{"compound": "m-HfO2(001)/a-SiO2 heterostructure", "system": "O vacancy (charge -2; 2.5 Å into the monoclinic HfO2 from the interface; nearest its centre are Hf at 1.8 Å, Hf at 2.0 Å and Hf at 2.2 Å) in a stack", "method": "PBEsol on HSE06 geometries", "remark": "atoms' shifts narrowly missed their lab check; one small model of the interface", "defect-induced chemical shift of the oxygen 1s binding energy (initial state, one atom, lower-valued of 2 environments at 3.7 Å from the defect centre) [eV]": -0.74, "defect-induced ΔE_B(O 1s) (initial state, one atom 3.7 Å from the defect center, higher of 2 distinct values there) [eV]": -0.46, "defect-induced initial-state Hf 4f core-level shift for one atom 3.7 Å from the defect center [eV]": -1.05}
{"compound": "Al2O3 on the As-terminated (001) face of In0.5Ga0.5As", "system": "O vacancy with added F (charge +1; 0.9 Å into the amorphous Al2O3 from the interface; nearest its centre are F at 0.0 Å, Al at 1.8 Å and Al at 1.9 Å) in a stack", "method": "PBEsol on HSE06 geometries", "remark": "atoms' shifts narrowly missed their lab check; one small model of the interface; the alloy is an ordered stand-in", "defect-induced initial-state O 1s core-level shift for one atom 2.9 Å from the defect center [eV]": 0.22, "defect-induced initial-state O 1s core-level shift for one atom 3.1 Å from the defect center [eV]": 0.42, "defect-induced initial-state As 3d core-level shift for one atom 3.2 Å from the defect center [eV]": 0.41, "defect-induced initial-state Al 2p core-level shift for one atom 3.4 Å from the defect center [eV]": 0.32, "defect-induced initial-state Al 2p core-level shift for one atom 3.5 Å from the defect center [eV]": 0.22, "defect-induced initial-state In 3d core-level shift for one atom 3.5 Å from the defect center [eV]": 0.28}
{"compound": "Al2O3 on InGaZn4O7 (both amorphous)", "system": "O vacancy with added H (charge +3; 2.6 Å into the amorphous Al2O3 from the interface; nearest its centre are H at 0.0 Å, O at 1.0 Å and O at 1.7 Å) in a stack", "method": "PBEsol on HSE06 geometries", "remark": "atoms' shifts narrowly missed their lab check; one small model of the interface; includes a wider rearrangement of the stack; atoms move off their sites; the passivant doesn't stay bonded at the defect", "defect-induced ΔE_B(O 1s) (initial state, one atom 3.1 Å from the defect center, higher of 2 distinct values there) [eV]": 1.26, "defect-induced chemical shift of the oxygen 1s binding energy (initial state, one atom, lower-valued of 2 environments at 3.3 Å from the defect centre) [eV]": 0.70, "defect-induced ΔE_B(O 1s) (initial state, one atom 3.3 Å from the defect center, higher of 2 distinct values there) [eV]": 1.01}
{"compound": "amorphous Al2O3 on amorphous InGaZnO4", "system": "W on Ga's site with added F (charge +2; at the interface; nearest its centre are O at 1.7 Å, F at 1.7 Å and W at 1.7 Å) in a stack", "method": "PBEsol on HSE06 geometries", "remark": "atoms' shifts narrowly missed their lab check; one small model of the interface; includes a wider rearrangement of the stack; atoms move off their sites", "defect-induced chemical shift of the oxygen 1s binding energy (initial state, one atom, lower-valued of 2 environments at 3.2 Å from the defect centre) [eV]": 0.38, "defect-induced ΔE_B(O 1s) (initial state, one atom 3.2 Å from the defect center, higher of 2 distinct values there) [eV]": 0.66, "defect-induced initial-state Al 2p core-level shift for one atom 3.3 Å from the defect center [eV]": 0.65, "defect-induced initial-state O 1s core-level shift for one atom 3.3 Å from the defect center [eV]": 0.74, "defect-induced initial-state Al 2p core-level shift for one atom 3.4 Å from the defect center [eV]": 0.45, "defect-induced initial-state O 1s core-level shift for one atom 3.5 Å from the defect center [eV]": 0.98}